Calculated properties

PBEsol predicts that NbMoCN [P3m1] (+3% axial strain along [1-100] at fixed cross-section) has a density of states within about 0.2 eV of the Fermi energy of 0.312 states/eV per atom, a strain energy of 14.49 meV atom⁻¹ and a σ (uniaxial, tension positive) of 14.53 GPa. MACE-MPA-0 (machine-learned potential) gives LaB6 [Pm-3m] (constrained to the CaB6 lattice) a bulk modulus B of 214 GPa. In the lab, unstrained LaB6 (Pm-3m) shows a bulk modulus of 170 GPa (200 K, from elastic constants). PBEsol gives RuMo [P-6m2] (on the lattice of RuIr) a density of states within about 0.2 eV of the Fermi energy of 0.878 states/eV per atom, a ⟨vF⟩ of 5.270 10⁵ m/s, an isotropically averaged Drude plasma energy of 7.678 eV, an ωp (basal plane) of 8.000 eV, a c-axis Drude plasma frequency of 6.989 eV and a direction-averaged resistivity scaling figure of merit (ρ0λ) of 5.469 10⁻¹⁶ Ω m². PET-OMat-S (machine-learned potential) gives Pt4GeSi3 [R3m] a volume of 16 Å3/atom.